{"compound": "cubic LiCa₂Zn", "space_group": "Fm3̄m, no. 225", "method": "isotropic Eliashberg theory in r2SCAN", "superconducting temperature by isotropic Eliashberg theory in r2SCAN [K]": 0.1}